Simulation summary

Calculations on Sb on N's site in wurtzite GaN (P63mc) (charge +1, spin 1/2, about C1 symmetry, nucleus: Ga with 3 N at 1.93 Å and 1 Sb at 2.40 Å, 2.4 Å from the atom with the most spin) with PBEsol on HSE06 geometries (remark: the isotropic part lacks core polarization) yield an A_iso(⁶⁹Ga) of -30.8 MHz and a Ga-69 dipolar hyperfine constant A_dip (A∥ = A_iso + 2A_dip) of -1.76 MHz. With HSE06, we obtain for a N-for-O substitution (N_O) in beta-Ga2O3 (charge 0, spin 1/2, on the O site with 3 Ga at a mean 1.87 Å, about Cs symmetry, nucleus: Ga with 3 O at 1.84 to 1.87 Å and 1 N at 1.88 Å, 1.88 Å from the atom with the most spin, mean of 2 alike) (remark: the isotropic part lacks core polarization) an A_iso(⁶⁹Ga) of -125 MHz and a Ga-69 dipolar hyperfine constant A_dip (A∥ = A_iso + 2A_dip) of 3.02 MHz.